Computed values

With r2SCAN+D3(BJ)+SOC, we obtain for BaLi$_2$AgZn (I4mm) a density of states N(E) averaged over approximately E$_F$ ± 0.2 eV of 0.498 states/eV per atom. Calculations on NbTaMo$_4$ (P3m1) with r2SCAN+SOC yield a density of states N(E) averaged over approximately E$_F$ ± 0.2 eV of 0.465 states/eV per atom. With HSE06, we obtain for NiAu$_3$ (P6$_3$/mmc) a density of states N(E) averaged over approximately E$_F$ ± 0.2 eV of 0.330 states/eV per atom. With PBEsol, we obtain for Ti$_5$MoSb$_2$ (P$\bar{4}$m2) a density of states N(E) averaged over approximately E$_F$ ± 0.2 eV of 1.470 states/eV per atom, a G$_{VRH}$ of 36.72 GPa, a Young's modulus (Voigt–Reuss–Hill average) of 101.7 GPa, an elastic stiffness constant C$_{11}$ of 219.0 GPa, an elastic stiffness constant C$_{12}$ of 119.3 GPa and an elastic stiffness constant C$_{13}$ of 97.34 GPa. With LDA, we obtain for LuCoPO (P4/nmm) (+1.5% biaxial strain in the (001) plane, other dimensions held) a density of states N(E) averaged over approximately E$_F$ ± 0.2 eV of 0.404 states/eV per atom, a spin polarisation of the electronic states near the Fermi level of -7.76 % and a largest on-site spin moment of 0.404 Bohr magnetons. Calculations on Ta$_4$TiN$_5$ (P$\bar{6}$m2) with vdW-DF-cx yield a density of states N(E) averaged over approximately E$_F$ ± 0.2 eV of 0.311 states/eV per atom. With r2SCAN+rVV10, we obtain for NiSe (R$\bar{3}$m) a density of states N(E) averaged over approximately E$_F$ ± 0.2 eV of 0.731 states/eV per atom and a Fermi-surface average of v$_F$ of 4.211 10⁵ m/s. With r²SCAN, we obtain for Sr2Cd3O5 (Immm) a density of states N(E) averaged over approximately E$_F$ ± 0.2 eV of 0.056 states/eV per atom.